Calculated properties

| Compound | Space group | Method | Fermi velocity [10⁵ m/s] |
|---|---|---|---|
| Os2U | #227 | r2SCAN | 2.02 |
| ThZr2Pd | Cmcm | r2SCAN | 3.06 |
| HfPdZr2 | #129 | r2SCAN | 3.55 |
| Co3Ga9Lu2 | #63 | r2SCAN | 3.98 |
| GeHoRu | #62 | r2SCAN | 2.85 |
| ThRu3Si2 | P63/mcm | r2SCAN | 4.47 |
| InNi4Pa5 | #83 | r2SCAN | 2.61 |